First-principles data

Compound  Case  Functional  Remark  Nearest nonbonded approach of adsorbate B to surface H [Å]
BMe3 adsorbed on Si0.5Ge0.5(100)-(2×1), with one H on each dimer atom  adsorbed as the whole molecule, 0.82 per square nanometre  r²SCAN+rVV10  one random arrangement of the alloy  2.46